Computed values

When tetragonal Mn₂AlPb (I4mm) is calculated with DFT-PBEsol, the density of states N(E) averaged over approximately EF ± 0.2 eV is 0.777 states/eV per atom, the mean Fermi speed is 1.749 10⁵ m/s, the G_VRH is 68.58 GPa, the Young's modulus (Voigt–Reuss–Hill average) is 174.0 GPa, the C11 is 264.7 GPa and the C12 is 51.77 GPa. When monoclinic InGaS₂Te (Cc) is calculated with r2SCAN+D3(BJ), the theoretical electronic band gap is 1.85 eV.